compound & space group & case & method & remark & result \\
\hline
ZrSnO4 & Cmmm & - & derived from HSE06, and from the study of self-trapping (r2SCAN, with the carrier's self-interaction removed), with any spin-orbit correction & - & calculated E_g (incl. any SOC shift) − STH level depth 2.52 eV \\
DyBiBr6 & C2 & - & a search for hops corrected in HSE06 (with a learned potential, which alone relaxed some or all structures) & - & V_Br hopping barrier E_mig for the easiest percolating pathway at the HSE06 level 0.434 eV \\
Ag3BiSe3 & No. 162 & - & r2SCAN+rVV10 & - & bulk modulus K 53 GPa \\
Ni2GeO4 (nickel orthogermanate) & No. 227 & - & r2SCAN+U & - & minimum optical phonon frequency at q = 0 168 cm^-1 \\
LaRhGa3 & No. 107 & neutral missing Ga atom (v_Ga), at the Ga-rich extreme & DFT-r2SCAN & - & formation energy 1.93 eV \\
Bi2Si3O9 & No. 176 & - & DFT-HSE06 & - & calculated E_g (direct) 5.09 eV; calculated electronic band gap E_g with SOC included 4.79 eV \\
SrPdZr7O16 & No. 1 & - & r2SCAN0 & the magnetic order is undecided & net magnetization 0.08 μB/atom \\
Li6Ba2Mg & C2/m & - & r2SCAN+rVV10 & - & elongation ratio of the Wulff shape 1.07; flatness of the Wulff construction 1.006; surface area fraction of the dominant form on the equilibrium crystal shape 16 %; Wulff-averaged surface energy 0.48 J m-2; ΔE_f (5 nm particle) 0.123 eV/atom; Wadell sphericity of the Wulff polyhedron 0.97 \\
CuCdGaS3 & No. 8 & - & the study of doping limits (r2SCAN, against HSE06's band edges) & - & E_CBM − E_pin for n-type doping 0.14 eV; p-type pinning level E_pin − E_VBM -0.07 eV; larger of the doping-limit offsets E_C − E_lim(n) and E_lim(p) − E_V 0.14 eV \\
Sc2MoO6 (110) & No. 136 & - & DFT-r2SCAN & - & ionization energy 7.29 eV \\
CaMg3O4 & Cmmm & - & DFT-r2SCAN & - & ρ_calc 3.51 g/cc; energy relative to the most stable decomposition products 97 meV per atom; atomisation energy per atom 5.26 eV/atom \\
Mg15PtHf8O32 & No. 1 & - & DFT-r2SCAN & - & V/N 12.8 Å3/atom \\